First-principles data

| compound | system | theory | remark | E_CBM - E(+1/-1) [eV] |
|---|---|---|---|---|
| nitrogen-on-oxygen substitutional defect in InGaZnO4 (amorphous) | original O-site coordination: 1 Ga + 3 Zn at 1.92, 1.94, 1.99 and 2.06 Å, respectively | r2SCAN | a learned potential made the glass; not checked against measurements, and a related check on crystals missed; the RPA puts such levels lower in energy; one site in one model | 1.04 |